DFT results

ScLu₃C₂Cl₄ in #6; MS-PBEl (remark: doubtful: it includes the strain energy of another functional's geometry); ΔE_mix vs. R3̄m Lu₂CCl₂ and R3̄m Sc₂CCl₂ 2.738 meV/atom